Calculations on LiAl2S3I (Cm) with PET-MAD-S 1.6 (machine-learned potential) yield an incompressibility of 33 GPa.
Calculations on Ti3MoC3N (R3m) with PET-OMat-S (machine-learned potential) yield an incompressibility of 269 GPa.